First-principles data

## surface reaction CNH2_ads → NH2_ads + C_ads at the Hf/N-terminated (100) surface of HfN
rev-vdW-DF2 results
remark: this method missed its lab check; the program warned about an electronic state
forward activation barrier from the adsorbed reactant: 0.53 eV

## Ir atom dissolved interstitially in amorphous Ta40W35Si25, optimized from starting points in the largest free-volume pockets, avg. over sites
RPBE on r²SCAN geometries results
remark: not checked against measurements; a learned potential made the glass; the glass settled further at some sites
E_sol (ref. bulk Ir): -0.39 eV

## polar orthorhombic (Pca21) HfO2 with Mg on 3.12% of the cation sites and compensating vacancies on 1.56% of the O sites, (001) film, +1% epitaxial strain, one Hf31MgO63 SQS supercell
r²SCAN+rVV10 results
effective coordination number of magnesium: 5.4
mean bond length around Mg: 2.104 Å
effective coordination number of hafnium: 6.7
mean bond length around Hf: 2.135 Å
effective coordination number of oxygen: 3.4
mean bond length around O: 2.134 Å

## Mo(110) + adatom, reaction Mo(CO)4* → Mo(CO)4(g) at the added Mo atom (originally bonded to 4 Mo), 1.75 nm^2 surface supercell
rev-vdW-DF2//r²SCAN+rVV10 results
remark: not checked against measurements; a state may be metastable
ΔE_des of the etch product: 6.10 eV

## O vacancy with added NH near the interface of Si4O5N2 on Si(001), 0.3 Å into the a-Si4O5N2 from interface 1
HISS results
remark: one site in one model; shallow levels aren't counted
single stable charge state over the full range of E_F in the Si gap: 0.00 e

## a-Al2O3 with an OH site density of 7.2 sites/nm², reaction [C5H9O2]* + Mo(CO)6 → [C5H9O2]Mo(CO)5* + CO at a full inhibitor layer of pivalic acid (bound by tBuCOOH + OH* → C5H9O2* + H2O; 3.6 per nm²), simulation cell cross-section 1.11 nm²
optB88-vdW//r²SCAN+rVV10 results
remark: not checked against measurements; one patch of a glass that a learned potential made; the slab has a lower form
ΔE_TS (vs. separated reactants): 1.23 eV
reaction barrier from the adsorbed state: 1.73 eV
ΔE, separated reactants → adsorbed products: 0.84 eV
ΔE, separated reactants → separated products: 1.05 eV

## short-circuited Al(111)/wurtzite Al0.67Sc0.33N(0001)/Al(111) capacitor, 8 cation planes thick, ordered alloy with zigzag chains of the rarer cation, fcc Al strained to fit the film, abrupt single-domain model, with 1/3 N added for each outermost cation at its top interface, polarized toward the top interface, planes counted from the interface that the polarization points away from
r²SCAN+rVV10 results
remark: not checked against measurements; an electrode reconstructed
local density of states at the Fermi energy in cation plane 7: 0.0038 per eV per cation
local density of states at the Fermi energy in cation plane 8: 0.039 per eV per cation

## rutile TiO2 with 1 Sn for Ti in 8 formula units, (101) film clamped to the lattice of RuO2, space group P-1
r²SCAN+rVV10 results
remark: not checked against measurements; for one orientation of the dopants
calculated E_g: 2.35 eV

## second transition state in the aqueous cleavage of the Si-N bond of Si(OSiH3)2(OH)-NHSiH3 (a cluster model of silicon oxynitride) by F⁻, 3 further explicit waters, etchant at 1 mol/L, associative path; at this point: H transfer
ωB97M-V/SMD//B3LYP-D4 results
Wiberg index of the scissile Si–N bond to the leaving group: 0.50
IAO-derived charge of the silicon center: 1.86 e
IAO charge on the leaving N: -1.05 e

## wurtzite BeO with Mg on 50% of the cation sites, stress-free, one quasi-random Be24Mg24O48 cell, single domain
DFT (PBEsol) results
remark: not checked against measurements
elastic constant C11: 224 GPa
elastic constant C12: 109 GPa
elastic constant C13: 111 GPa
elastic constant C33: 180 GPa
elastic constant C44: 84 GPa

## GaN in the flat-layer P6_3/mmc-type hexagonal structure (planarity imposed), 16.7% of cation sites occupied by La, epitaxially strained to the (0001) plane of the wurtzite phase at -2% biaxial strain, single Ga40La8N48 SQS
r²SCAN+rVV10 results
remark: not checked against measurements
film energy relative to the wurtzite-type film: 472.6 meV per formula unit

## Si-terminated bare CoSi2(111) surface (outermost trilayer Si-Co-Si), surface Si atom (bonded to 3 Co and 3 Si, and to O of the adsorbate; 0.2 Å below the adsorbate-free surface's top heavy atom) beside intact adsorbed CF3COOH, 0.91 nm⁻² coverage
r²SCAN ΔSCF on r²SCAN+rVV10 geometries results
remark: its lab check passed, but had no case like this; at best metastable, as a reacted form is lower
Si 2p3/2 binding energy (referenced to the Fermi level, calibrated to one measured line): 99.75 eV
Si 2p3/2 chemical shift referenced to the substrate's own Si 2p3/2 line: 0.36 eV
initial-state part of BE(Si 2p3/2) − BE(substrate Si 2p3/2): 0.43 eV
Si 2p3/2 final-state shift vs. the substrate line: -0.07 eV